First-principles data

adsorbate-free Co(0001), surface Co atom (bonded to H and 9 Co; level with the adsorbate-free surface's top heavy atom; one of 2 alike) beside reacted MeSH (split into CH3S (on Co) and H (on Co)), adsorbed at a surface density of 1.19 × 10¹⁴ per cm² by r²SCAN ΔSCF on r²SCAN+rVV10 geometries (remark: its lab check passed, but had no case like this; its calibration, in a metal, may not carry over; other products may be lower; about the mean of a spin-split line) => core-level Co 2p3/2 binding energy (from the Fermi level, calibrated to one measured line) 778.39 eV
Al3Ir (P63/mmc), jump of one host Al atom into a neighboring Al vacancy, 2.8 Å jump with fractional vector 0.67, 0.33, -0.17, from the 2b Al site to the 4f Al site by RPBE + a wind-force scattering model (remark: the same calculation in r2SCAN missed its lab check; the lattice has imaginary phonons in one or more functionals; its sign is often wrong in transition metals; the jump passes through an intermediate minimum) => electron-wind coefficient K, the wind's effective charge times the resistivity (negative if pushed along the electron flow) (current along the jump) -51 μΩ cm